DFT results

At the r2SCAN meta-GGA level, an O atom (bonded to 3 Ga and 1 Zn; to 3 Ga without the defect; 2.64 Å from the defect) at an O vacancy holding two H (charge +2; as one H on metal and a hydroxyl; the missing O was bonded to 2 Ga and 1 Zn; nearest metals Zn at 1.7 Å, Ga at 1.8 Å, Ga at 3.0 Å, Ga at 3.1 Å and Ga at 3.6 Å) in non-crystalline Ga-Zn oxide of metal composition Ga:Zn = 1:1 (remark: not checked against measurements; a learned potential made the glass; includes a lasting rearrangement of the glass; without the cell's charged background, about 0.2 eV higher per unit of positive charge; with the core hole its sign may differ) shows an initial-state O 1s binding energy relative to the average for oxygen in the defect-free film of 1.51 eV and an initial-state O 1s core-level shift (CLS) from the same atom's binding energy in the pristine structure of 0.77 eV.

According to r2SCAN meta-GGA, an O atom (bonded to 2 Ga and 1 Zn; 2.57 Å from the defect) at an O vacancy holding two H (charge 0; as two H on metals; the missing O was bonded to 2 Ga and 1 Zn; nearest metals Ga at 1.7 Å, Zn at 1.8 Å, Ga at 2.1 Å, Ga at 3.0 Å and Ga at 3.3 Å) in non-crystalline Ga-Zn oxide of metal composition Ga:Zn = 2:1 (remark: not checked against measurements; a learned potential made the glass; with the core hole its sign may differ) has an initial-state O 1s binding energy relative to the average for oxygen in the defect-free film of -0.19 eV and an initial-state O 1s core-level shift (CLS) from the same atom's binding energy in the pristine structure of 0.03 eV.

At the r2SCAN meta-GGA level, an O atom (neighbours Zn at 1.92 Å (which has 5 O), In at 2.08 Å (5 O), In at 2.33 Å (6 O), In at 2.34 Å (3 O); 3.54 Å from the defect) at an O vacancy with one H 2.1 Å away (charge -1; as H on metal; the missing O was bonded to 3 In and 1 Zn; the metals nearest to the vacant site are In at 1.6 Å, In at 1.8 Å, Zn at 2.4 Å, In at 2.8 Å and In at 3.5 Å) in amorphous In-Ga-Zn oxide (In:Ga:Zn = 10:1:1) (remark: not checked against measurements; a learned potential made the glass; it may ionize in a larger cell; metals trap two of the electrons, and in HSE06 such forms are almost never as stable as charge +1; without the cell's charged background, about 0.2 eV higher per unit of positive charge; with the core hole its sign may differ) shows an initial-state O 1s binding energy relative to the average for oxygen in the defect-free film of -0.23 eV and an initial-state O 1s core-level shift (CLS) from the same atom's binding energy in the pristine structure of -0.40 eV.

At the r2SCAN meta-GGA level, an O atom (bonded to 2 Ga and 1 Zn; 3.51 Å from the defect) at an O vacancy (charge +2; the missing O was bonded to 1 In, 1 Ga and 1 Zn; nearest metals Zn at 1.7 Å, Ga at 1.9 Å, In at 2.3 Å, Ga at 3.5 Å and Ga at 3.8 Å) in a-InGaZnO (In:Ga:Zn = 2:3:1) (remark: not checked against measurements; a learned potential made the glass; without the cell's charged background, about 0.2 eV higher per unit of positive charge; with the core hole its sign may differ) shows an initial-state O 1s binding energy relative to the average for oxygen in the defect-free film of 0.04 eV and an initial-state O 1s core-level shift (CLS) from the same atom's binding energy in the pristine structure of 0.56 eV.